First-principles data

| Crystal | Space group | System | Method | Remark | Result |
|---|---|---|---|---|---|
| SnTiNb2S8 | C2 | - | r2SCAN+D3(BJ) | - | density of states within about 0.4 eV of the Fermi level 0.428 states/eV per atom |
| PdSrSb | I4_1md, No. 109 | strontium-site lanthanum, substituted fraction x = 1/10 | r²SCAN | - | density of states within about 0.4 eV of the Fermi level 0.413 states/eV per atom |
| Ni2PtMn | P4/mmm, No. 123 | - | N12 | - | density of states within about 0.4 eV of the Fermi level 1.092 states/eV per atom; spin polarisation near the Fermi level 10.21 %; largest spin moment on one atom 3.330 μB |
| AuPd3Te8 | C2/m, No. 12 | - | vdW-DF2 | - | density of states within about 0.4 eV of the Fermi level 0.520 states/eV per atom |
| Mo2CSi | P-6m2, No. 187 | neutral interstitial hydrogen atom, cell size N_atoms = 36 | PBEsol | - | density of states within about 0.4 eV of the Fermi level 0.450 states/eV per atom |
| CoHf6P2 | P31m, No. 157 | hafnium-site tantalum (14-fold site), substituted fraction x = 1/18 | r²SCAN | - | density of states within about 0.4 eV of the Fermi level 0.625 states/eV per atom |
| VTe2 | P-6m2, No. 187 | - | MGGAC | - | density of states within about 0.4 eV of the Fermi level 0.378 states/eV per atom; spin polarisation near the Fermi level 66.11 %; largest spin moment on one atom 1.421 μB |
| AlPtRhHf | I-4m2, No. 119 | aluminum-site silicon, substituted fraction x = 1/8 | PBEsol | - | density of states within about 0.4 eV of the Fermi level 0.472 states/eV per atom |
| Ni2YbSi2 | Fmmm, No. 69 | - | r²SCAN | - | density of states within about 0.4 eV of the Fermi level 0.574 states/eV per atom |
| NiMoTi2 | Fm-3m, No. 225 | - | r²SCAN | - | density of states within about 0.4 eV of the Fermi level 0.610 states/eV per atom |
| BiBaO3 | P-1, No. 2 | bismuth-site germanium (site 2 of 2), substituted fraction x = 1/6 | r²SCAN | - | density of states within about 0.4 eV of the Fermi level 0.086 states/eV per atom |
| GaInPSb | P3m1, No. 156 | indium-site tin, dopant: Sn, 25% | LDA | - | density of states within about 0.4 eV of the Fermi level 0.256 states/eV per atom |
| CuAl2O4 | Fd-3m | S substituting for O, 1 in 16 | PBEsol | - | density of states within about 0.4 eV of the Fermi level 0.481 states/eV per atom; spin polarisation near the Fermi level -38.47 %; net spin moment of the cell 2.004 μB; largest spin moment on one atom 0.544 μB |
| Ni2PdTiGe2 | P4mm, No. 99 | germanium-site arsenic (next to 4 Ni, 4 Pd and 1 Ti), substituted fraction x = 1/8 | LDA | - | density of states within about 0.4 eV of the Fermi level 0.924 states/eV per atom; net spin moment of the cell 0.004 μB; largest spin moment on one atom 0.000 μB |
| Nb2AlC MAX phase | P63/mmc | O substituting for C, 1 in 8 | PBEsol | - | density of states within about 0.4 eV of the Fermi level 0.385 states/eV per atom |
| Ir3B2 | Fdd2, No. 43 | neutral iridium antisite on the boron site, cell size N_atoms = 30 | MS0 | - | density of states within about 0.4 eV of the Fermi level 0.556 states/eV per atom |
| In3AuBa | I4mm, No. 107 | neutral gold antisite on the indium site (5-fold site), cell size N_atoms = 25 | r²SCAN | - | density of states within about 0.4 eV of the Fermi level 0.432 states/eV per atom |
| CuAgLaGe2 | I-4m2, No. 119 | - | PBEsol | - | density of states within about 0.4 eV of the Fermi level 0.275 states/eV per atom |
| Ga5ZnO8 | I-4m2, No. 119 | neutral oxygen vacancy defect (next to 4 Ga), cell size N_atoms = 28 | SOGGA | - | density of states within about 0.4 eV of the Fermi level 0.057 states/eV per atom |
| Pd12CuSn3 | P4/mmm | Ga substituting for Sn (site 1 of 2), 1 in 6 | r²SCAN | - | density of states within about 0.4 eV of the Fermi level 0.695 states/eV per atom |
| AlGa3Rh4La2 | P-4m2, No. 115 | - | r2SCAN+D3(BJ)-ATM | - | density of states within about 0.4 eV of the Fermi level 0.516 states/eV per atom |
| Ti2CF2 MXene | - | neutral carbon vacancy defect, cell size N_atoms = 35 | SG4 | - | density of states within about 0.4 eV of the Fermi level 0.448 states/eV per atom |
| Ag4LaMg8 | I4/mmm, No. 139 | neutral lanthanum vacancy defect, cell size N_atoms = 52 | r2SCAN-L | - | density of states within about 0.4 eV of the Fermi level 0.513 states/eV per atom |
| Zr3SSe4Te | P3m1 | neutral Se-on-Te antisite, 36-atom cell | r2SCAN+D3(BJ) | doubtful: the average over energy may be far from the value at the Fermi level itself, and can even change the other way | density of states within about 0.4 eV of the Fermi level 0.123 states/eV per atom |